In₂ZrI₆ (space group P2₁/c), gap: HSE06, wavelength: 589, thickness: 500 / HSE06 (with PBE's spin-orbit coupling added) / computed band gap indirectness with SOC (E_dir − Eg): 0.01 eV
Rb₂GeTeO₆ (space group R3), gap: HSE06, wavelength: 589, thickness: 500 / HSE06 (with PBE's spin-orbit coupling added) / computed band gap indirectness with SOC (E_dir − Eg): 0.17 eV